Q: What does HSE06 give for a Zn atom (bonded to 3 O at 1.92 to 2.00 Å; 6.2 Å into the amorphous InGa3Zn2O8 from the interface) in a stack of all-amorphous Al2O3-on-InGa3Zn2O8 stack (remark: one small model of the interface)?
A: The ground-state IAO charge of Zn is 1.51 e.